PBEsol predicts that substitutional rhenium on the titanium site in hexagonal TiB2 (1 in 8) has a ΔE_sub of 3.12 eV.
HSE06 predicts that substitutional antimony on the germanium site in Pt2Ge in No. 139 (1 in 8) has a ΔE_sub of 0.58 eV.
r2SCAN+rVV10+SOC predicts that Se substituting for Si in Ca3SiO in Imma (1 in 6) has a ΔE_sub of -0.69 eV.
SevenNet-0 (machine-learned potential) predicts that substitutional gallium on the aluminum site in LaPtNiAl in No. 160 (1 in 8) has a ΔE_sub of 0.10 eV.
LDA gives Pb substituting for Al in GaAl2BP4 in Amm2 (1 in 8) (remark: doubtful: it includes the strain energy of another functional's geometry) a ΔE_sub of 2.62 eV.
MS-PBEl gives substitutional gallium on the mercury site in Ag2HgGeS3Se in No. 8 (1 in 4) (remark: doubtful: it includes the strain energy of another functional's geometry) a ΔE_sub of -0.32 eV.
PBEsol+D3(BJ) gives substitutional lead on the aluminum site (site 1 of 3) in ordered In0.5Al1.5BP3 in No. 156 (1 in 9) (remark: doubtful: it includes the strain energy of another functional's geometry) a ΔE_sub of 2.61 eV.
vdW-DF predicts that substitutional sulfur on the oxygen site (site 2 of 2) in Sr5CaO6 in No. 12 (1 in 24) (remark: doubtful: it includes the strain energy of another functional's geometry) has a ΔE_sub of 2.65 eV.
HSE06 predicts that substitutional bromine on the sulfur site (site 2 of 3) in wurtzite-stannite Cu2CdGeS4 (1 in 16) has a ΔE_sub of 1.17 eV.
PET-OMat-S (machine-learned potential) predicts that substitutional aluminum on the silicon site in CaMnRuSi2 in No. 119 (1 in 10) has a ΔE_sub of 1.04 eV.
r2SCAN predicts that substitutional phosphorus on the carbon site (next to 6 Ta) in Ta4VC5 in No. 139 (1 in 25) (remark: doubtful: the cells may differ in a second way, such as a distortion that only some of them made, so their differences needn't come from the stated change) has a ΔE_sub of 2.24 eV.
HSE06 predicts that Mn substituting for Hg in HgO in P3221 (1 in 12) (remark: doubtful: it includes the strain energy of another functional's geometry) has a ΔE_sub of -2.27 eV.
LDA predicts that substitutional silicon on the phosphorus site in CoPSe in No. 29 (1 in 8) (remark: doubtful: it includes the strain energy of another functional's geometry) has a ΔE_sub of 1.15 eV.
BEEF-vdW predicts that substitutional titanium on the manganese site in MnFeCo2Ni4 in No. 12 (1 in 4) (remark: doubtful: it includes the strain energy of another functional's geometry) has a ΔE_sub of -1.08 eV.
r2SCAN predicts that substitutional nitrogen on the hydrogen site (1-fold site) in Ca4Rh3H12 in No. 229 (1 in 24) (remark: doubtful) has a ΔE_sub of 0.54 eV.
PBEsol gives substitutional calcium on the lanthanum site in La2RhPt3Si4 in No. 21 (1 in 6) a ΔE_sub of 0.82 eV.
mBEEF gives substitutional boron on the silicon site (site 4 of 8) in SnGeSi4 in No. 6 (1 in 16) (remark: doubtful: it includes the strain energy of another functional's geometry) a ΔE_sub of 0.93 eV.
HSE06 predicts that Ga substituting for Cd in CdO in Fm-3m (1 in 16) has a ΔE_sub of -1.08 eV.
SCAN+rVV10 predicts that substitutional iridium on the platinum site (11-fold site) in Pt2Si in No. 157 (1 in 18) has a ΔE_sub of 0.88 eV.
SevenNet-0 (machine-learned potential) predicts that substitutional indium on the tin site in ordered Sn0.25Ge0.75 in No. 122 (1 in 8) has a ΔE_sub of 0.12 eV.
r2SCAN predicts that substitutional tellurium on the chlorine site (6-fold site) in ordered Cs0.5Li0.5Cl in No. 129 (1 in 16) has a ΔE_sub of 3.92 eV.
SevenNet-0 (machine-learned potential) predicts that substitutional oxygen on the nitrogen site in Ti7GaN2 in No. 225 (1 in 8) has a ΔE_sub of -1.25 eV.
r2SCAN+SOC gives substitutional indium on the aluminum site in ordered CaGa0.5Al0.5 in No. 63 (1 in 8) (remark: doubtful: it includes the strain energy of another functional's geometry) a ΔE_sub of -0.28 eV.
PET-MAD-S 1.6 (machine-learned potential) predicts that substitutional copper on the lead site (site 3 of 3) in Pb3Sn2S4Se in No. 5 (1 in 15) has a ΔE_sub of 0.95 eV.